DD-PBE0 on HSE06 geometries run on cubic BN, Si_B–H_i, charge +1, spin 1/2, about C3v symmetry, nucleus: N with 4 B at 1.53 to 1.57 Å, 3.13 Å from the atom with the most spin, mean of 3 alike (remark: this charge is never the stable one) finished: ¹⁴N Fermi contact hyperfine constant = 5.91 MHz, axial part b of the ¹⁴N hyperfine interaction (A∥ = a_iso + 2b) = 0.61 MHz, ¹⁴N quadrupole coupling constant e²qQ/h = -0.16 MHz, ∫(ρ↑ − ρ↓) dV over the atom's Voronoi cell = 0.010 electrons
r2SCAN+rVV10 run on SiHMe3 adsorbed on hydroxylated wurtzite ZnO(0001), with 5.6 bridging OH per nm², coverage 0.92 per nm², intact (remark: the slab has an unscreened polarization field; at best metastable, as a reacted form is lower in r2SCAN+rVV10) finished: closest-contact distance between adsorbate H and surface Zn atoms not bonded to each other = 2.43 Å
HSE run on baddeleyite-type HfO2, Sc_Hf–Sc_Hf, charge -1, spin 1/2, about C1 symmetry (remark: this charge is never the stable one) finished: combined contribution of all hafnium atoms to the net spin magnetisation = -0.01 electrons, combined contribution of all oxygen atoms to the net spin magnetisation = 1.03 electrons, combined contribution of all scandium atoms to the net spin magnetisation = -0.02 electrons
PBEsol on HSE06 geometries run on SiO2 on (001) silicon, Si dangling bond (backed by three Si, a model of the Pb1 centre) with B in place of the Si (charge 0; 1.1 Å into the Si from the interface; nearest its centre are B at 0.0 Å, Si at 2.0 Å and Si at 2.0 Å) in a stack (remark: atoms' shifts narrowly missed their lab check; one small model of the interface) finished: change in initial-state Si 2p binding energy caused by the defect at one atom 3.7 Å from its centre = -0.03 eV, change in initial-state Si 2p binding energy caused by the defect at one atom 3.8 Å from its centre = -0.07 eV, change in initial-state O 1s binding energy caused by the defect at one atom 3.8 Å from its centre = -0.06 eV, defect-induced initial-state Si 2p binding-energy shift averaged over 3 atoms 3.9 Å from the defect center = -0.04 eV, defect-induced initial-state Si 2p binding-energy shift averaged over 2 atoms 4.0 Å from the defect center = 0.11 eV
rev-vdW-DF2 on r2SCAN+rVV10 geometries run on hydrogenated amorphous silicon carbide (a-SiC:H, 42 at.% H, Si40C44H60 cell), reaction Si-C + CH3OH → Si-OCH3 + H-C of one molecule with one Si-C bond, at one 1.86 Å bond picked as typical, with the attacked Si bonded to 1 H and 3 C, and the leaving C to 4 Si at angles of 95°, 104° and 109° to the bond (remark: not checked against measurements; the glass is a bond-switching model) finished: energy of the pre-reaction complex relative to the gas-phase molecule and the bare glass = 0.61 eV
harmonic transition-state theory on RPBE//rev-vdW-DF2 run on reaction chd* → cyclo[CH2CHCHCHCHCH]* + H* on Ir(111) precovered with 1.9 (Cp) per nm², 1.61 nm² cell, chd: 1,3-cyclohexadiene (remark: the layer has a lower arrangement that the search missed; any barrier to entering the layer is left out; may be too fast, as any rise to the separated fragments isn't counted) finished: log₁₀ of the reaction probability per gas-surface collision at 300 °C, without blocking by the layer = -10.3
rev-vdW-DF2 run on splitting of chemisorbed MoOBr2 into adsorbed MoOBr and a bromine adatom on Si-terminated Mo5Si3(110) (remark: this method puts whole depositions too far uphill) finished: reaction energy at infinite separation of the adsorbed species = -0.12 eV
BEEF-vdW on rev-vdW-DF2 geometries run on clean ZrN(100), ordered monolayer of the amine C6H7N (R-NH2 → RNH2*, R = phenyl) (remark: this kind of calculation missed its lab check) finished: surface density that minimises the energy per adsorbed molecule (3.18, 3.82 and 4.77 compared) = 3.18 molecules/nm²